C3 Ge8 Si5 (R3m) by PET-OMAD-S (machine-learned potential) -> ΔE$_{f}$ 0.40 eV per atom
CaCrOS (Cmc21) by HSE06 (remark: doubtful) -> ΔE$_{f}$ -1.91 eV per atom
Mg1 S2 Zn1 (R3m) by PET-MAD-S 1.6 (machine-learned potential) -> ΔE$_{f}$ -1.33 eV per atom
Li1 O6 P2 Ru1 (R3) by HSE06 (remark: doubtful: it relaxed to a cell whose proportions differ from the given one's by over 8%) -> calculated band gap E$_{g}$ 2.10 eV
Mg2GeO4 (Fd-3m), -2% biaxial strain in the (001) plane by PBEsol -> static ε$_{r}$ 8.3
Cu2 S1 Se3 Sn1 Zn1 (Cm) by r2SCAN -> ΔE$_{f}$ -0.50 eV per atom
Hg1 W8 (I4/mmm), uniaxial strain ∥ [001]: +2.4% by r2SCAN (remark: without LO-TO splitting) -> highest-frequency Γ mode without LO–TO splitting 213 cm^-1
Hg4 S3 Te1 (R3m) by PBEsol -> lowest optical phonon frequency at Γ (imaginary shown as negative) 15.21 cm^-1
Mo1 Rh2 (P6$_{3}$/mmc) by PBEsol -> ΔE$_{f}$ -0.05 eV per atom
F6 Fe1 V1 (Fm$\bar{3}$m) by PBEsol+SOC (remark: not the ground state) -> calculated band gap E$_{g}$ 0.00 eV
Be1 Mg3 S2 Se1 Te1 (Cm) by PBEsol -> volume 23.4 Å³/atom
S1 Sn4 Sr2 Te5 (C2/m) by DD-RSH-CAM -> calculated band gap E$_{g}$ 0.76 eV
Au3 In8 Ni1 (Pm$\bar{3}$m) by LDA -> N(E) within ~0.4 eV of E$_{F}$ 0.352 states/eV per atom, max. Γ phonon freq. (computed cell) 191.6 cm^-1
Ca1 Cu2 Si1 Te4 (I$\bar{4}$2m) by HSEsol (remark: without LO-TO splitting) -> highest-frequency Γ mode without LO–TO splitting 378 cm^-1
beta-Sn, uniaxial strain ∥ [110]: -1.5% by PET-OMat-S (machine-learned potential) -> total energy per atom referenced to zero strain 0.903 meV per atom, uniaxial stress σ (positive in tension) -0.706 GPa
Be1 Cs2 K2 Sb2 (R$\bar{3}$m) by PBEsol -> volume 44.4 Å³/atom
Bi1 Sb3 Se6 (Pm) by r2SCAN+D3(BJ) -> ΔE$_{f}$ -0.31 eV per atom
Mg2 Pb1 Se4 Sn1 (P2/m) by TASK (remark: doubtful) -> m$_{e}$* 0.29 m_0
Cd1 Pb1 Te2 (R3m) by PBEsol (remark: without LO-TO splitting) -> highest-frequency Γ mode without LO–TO splitting 151 cm^-1
Cs1 N1 O2 (Amm2) by LAK -> volume 20.0 Å³/atom
Cd2 S1 Se2 Zn1 (Imm2) by AM05 -> volume 25.4 Å³/atom
ZrPt3Si2 (P6/mmm), on the lattice of ZrCo3Si2 by BEEF-vdW -> N(E) within ~0.2 eV of E$_{F}$ 0.461 states/eV per atom
P2 Sc1 Ta1 (R$\bar{3}$m) by PET-OMAD-S (machine-learned potential) -> G$_{H}$ 67.62 GPa, E$_{Hill}$ 174.7 GPa, elastic constant C$_{11}$ 230.0 GPa, elastic constant C$_{12}$ 81.33 GPa, elastic constant C$_{13}$ 111.0 GPa, elastic constant C$_{33}$ 192.3 GPa
Sb1 Sc1 Sn1 Te4 (R3m) by optB88-vdW -> volume 32.9 Å³/atom